Calculated properties

Crystal, Symmetry, Case, Theory, Remark, Result
HfZrO₄, Cmmm, zirconium-site lanthanum, DD-RSH-CAM, less sure for a partly filled d or f shell; a lower state may be missing; the carriers may be the host's own; a charge may not be stable; this method missed its lab check, transition level ε(1+/0) measured from the VBM 0.90 eV; transition level ε(1+/0) measured down from the CBM 5.55 eV
an isolated pair of neutral Ag and Ta atoms, -, "lowest electronic state found, head-on collision, by centre-of-mass energy", scalar-relativistic ωB97M-V, "not checked against measurements; lacks spin-orbit coupling, which matters here", closest-approach distance at 1 eV 2.103 angstrom; closest-approach distance at 3 eV 1.957 angstrom; closest-approach distance at 10 eV 1.713 angstrom; closest-approach distance at 30 eV 1.464 angstrom; closest-approach distance at 100 eV 1.193 angstrom
4H-SiC, P63mc, "interstitial Fe, net spin 2 μB at charge 0 and 1 μB at charge -1", DFT-r2SCAN, "such barriers missed their lab check, and real ones can be far lower", "Marcus-theory energy barrier to electron capture, initial charge 0 0.03 eV; Marcus barrier for valence-band hole capture by the -1 charge state 1.73 eV"
As substituting for Si at the (211) twin boundary in C11b WSi₂, -, one solute atom per 0.85 nm², DFT-r2SCAN, not checked against measurements, "Rice-Wang strengthening energy per solute atom (positive = strengthening, negative = embrittling), solute left at its as-cleaved site -0.40 eV; change in ideal work of separation per area, solute remaining where cleavage leaves it -0.07 J/m^2; energy to transfer the solute from a substitutional site in bulk WSi₂ to the free-surface site where cleavage leaves it -1.05 eV"
double-layer HfSe₂ with a 180° interlayer rotation and atomic planes stacked AbC CbA from bottom to top, -, "at +2% biaxial strain, sites lettered from the bottom, anions in capitals", r2SCAN+rVV10, not checked against measurements, stacking energy ΔE_stack relative to the AbC AcB registry 69.15 meV per unit cell; d_int (distance between the layers' facing atomic planes) 3.759 angstrom
free-standing rutile (P42/mnm) TiO₂(110) slab with 3 cation layers, -, bare, r2SCAN+rVV10, not checked against measurements, mean QTAIM charge of the cations in cation plane 1 from the surface (top and bottom averaged) 2.32 e; mean QTAIM charge of the cations in cation plane 2 from the surface (top and bottom averaged) 2.35 e
AlN, -, "aluminum-site arsenic, charge +2, no free-carrier scattering, 1e20 defects/cm³, 300 K, relaxation-time approximation", PBEsol (partly with r2SCAN force constants) + T-matrix and Boltzmann transport, the same calculation in r2SCAN missed its lab check on dopants that give free carriers; the defect's scattering is probably a little low, phonon frequency at 50% cumulative lattice thermal conductivity 3.6 THz; mean free path below which phonons carry 50% of the heat 350 nm
Ca/Hf co-substituted wurtzite AlN with cation-site fractions of 8.33% Ca and 8.33% Hf, -, "(0001) film at -1% biaxial strain, one quasi-random Al40Ca4Hf4N48 cell, single domain", DFT (LDA), not checked against measurements, "piezoelectric constant e33 1.65 C/m²; piezoelectric constant e31 -0.74 C/m²; piezoelectric constant e15 -0.46 C/m²; clamped-film piezoelectric coefficient e31,f -1.43 C/m²"